DFT results

With r2SCAN+SOC, we obtain for ordered Rb$_{0.5}$Na$_{0.5}$Br (R$\bar{3}$m, rhombohedral) an electron effective mass m* of 0.36 m0.
Calculations on Na4Ba3SrAs4 (P-43m) with GGA-PBEsol yield a volume per atom of 32.9 Å³/atom.
With r2SCAN+D3(BJ)-ATM, we obtain for CaGa$_2$O$_4$ (Cmcm, orthorhombic) (remark: without LO-TO splitting) a highest optical phonon frequency at Γ of 712 1/cm.
With r2SCAN+SOC, we obtain for C$_4$Nb$_2$SiTi (P3m1, trigonal) (+2.4% axial strain along [11$\bar{2}$0] at fixed cross-section) a near-Fermi-level density of states (DOS, window half-width ≈ 0.2 eV) of 0.425 states/eV per atom, an elastic strain energy of 6.631 meV atom⁻¹ and a uniaxial stress (+ tensile, − compressive) of 6.554 GPa.
With DD-RSH-CAM, we obtain for Br$_6$Ge$_2$Pb (C2/m, monoclinic) a calculated direct gap E$_g$,dir of 3.574 eV.
With HSE12, we obtain for Nb$_4$W (I4/m, tetragonal) a calculated E$_g$ of 0.00 eV.
Calculations on Al$_2$GaPt (Cmcm, orthorhombic) with HSE yield a near-Fermi-level density of states (DOS, window half-width ≈ 0.2 eV) of 0.209 states/eV per atom.
With HSE, we obtain for Cu$_2$MgSc (Fm$\bar{3}$m, cubic) (under biaxial strain of -1% in the (111) plane) (remark: without LO-TO splitting) a highest optical phonon frequency at Γ of 276 1/cm.
With r2SCANh, we obtain for AgTe$_2$Y (C2/m, monoclinic) a calculated direct gap E$_g$,dir of 1.957 eV.
Calculations on Cu$_3$Rh (Pmmm, orthorhombic) (using the AuCu$_3$ cell parameters) with DFT-LDA yield a net magnetic moment μ of 0.00 Bohr magnetons per atom.
With r²SCAN, we obtain for CdSSe$_5$Zn$_5$ (Cm, monoclinic) (under +3.6% shear between [001] and [010]) an elastic strain energy of 2.216 meV atom⁻¹ and a shearing stress of 0.853 GPa.
With HSE, we obtain for HfMg$_2$O$_4$ (C2/m, monoclinic) a calculated direct gap E$_g$,dir of 5.555 eV.